Simulation summary

Within HSE06 ΔSCF on r²SCAN geometries, Zr incorporated on the Hf sublattice paired with W incorporated on the Hf sublattice in monoclinic hafnium(IV) oxide (charge +2, atom: W with 7 O at 1.87 to 2.19 Å, part of the defect) (remark: such values missed their lab check, which had only other elements) is found to have a W 4f BE shift referenced to the tungsten-on-hafnium defect with charge +2 of -0.02 eV.

Within r²SCAN+rVV10, a bilayer of GaSe-type GaInS2 (S-Ga-In-S from the bottom) on GaSe in AbbA BaaB stacking (anion positions in capital letters, lowest plane first, strained to remove the lattice mismatch) (remark: not checked against measurements) is found to have a d_int (distance between the layers' facing atomic planes) of 3.243 Å, an electrostatic potential difference (vacuum above minus vacuum below) of -404.6 mV, an interlayer shear frequency ωS in the rigid-layer model of 13.8 cm⁻¹, an interlayer breathing frequency ωLB in the rigid-layer model of 26.9 cm⁻¹ and a sheet density of electrons donated by the lower layer to the upper layer of 0.64 ×10¹² cm⁻².

Within ωB97X-D3(BJ), the gas-phase protolysis MoBr4 + HN(CH3)2 → Mo(N(CH3)2)Br3 + HBr is found to have a length of the new molybdenum–nitrogen bond in the first reaction product of 1.85 Å, a first-product Mayer bond order for the newly created Mo–N bond of 1.22, a Hirshfeld charge q(Mo) in the first product of 0.53 e, a length of the newly formed H–Br bond in the second product of 1.42 Å and a Mayer's bond order for the new hydrogen-bromine bond in the second-listed product of 0.99.

Within TASK on r²SCAN geometries, Si3Ge (P-4m2) with Bi on 1.56% of the Ge sites (1.9×10²⁰ cm⁻³) (ordered alloy, periodic array of neutral dopants, at the undoped r2SCAN lattice, no spin-orbit coupling) (remark: not checked against measurements) is found to have an energy of the conduction-band valley at fractional position 0.33 along the Γ→Z line relative to the conduction-band minimum, undoped host of 0.254 eV and a shift on doping of the conduction valley located 0.33 of the way from Γ to Z relative to the conduction band minimum of 0.029 eV.